Simulation summary

- amorphous SiO2 with 4.1 OH/nm², SiH2I2 adsorbed on a full inhibitor layer of (dimethylamino)trimethylsilane (bound by SiMe3(NMe2) + H* → SiC3H9* + C2H7N; 2.8 per nm²), less one molecule per cell,, 10 Pa gas pressure, 1.45 nm² cell: transition-state theory on ωB97M-V//r²SCAN+rVV10 (remark: not checked against measurements; one patch of a glass that a learned potential made; the slab has a lower form; with estimated vibrations) log10 of the equilibrium fractional coverage by the intact molecule, ignoring reactions (400 °C) -9.4